Computed values

CePtIn (P-62m, No. 189) was studied in TM (remark: doubtful: it includes the strain energy of another functional's geometry), where its formation energy equals -0.88 eV/atom.
MgCd4O5 (I4/m, No. 87) was studied in MACE-MPA-0 (machine-learned potential), where its formation energy equals -1.45 eV/atom.